YPt3/Ge (100) interface by r2SCAN with HSE06 band edges (remark: this method failed its lab check) -> Schottky barrier height for electrons 0.68 eV, Schottky barrier height for holes -0.03 eV
Ir (111) on top of NaF (001) (rock salt structure) by r2SCAN+rVV10 with HSE06 band edges -> Schottky barrier height for electrons 5.06 eV
TiCu/CdS (0001) interface by r2SCAN with HSE06 band edges (remark: this method failed its lab check) -> Schottky barrier height for electrons -0.22 eV, Schottky barrier height for holes 2.38 eV
Cu (001) on top of NaTaO3 (001) (orthorhombic perovskite structure) by r2SCAN+rVV10 with HSE06 band edges -> Schottky barrier height for electrons 0.17 eV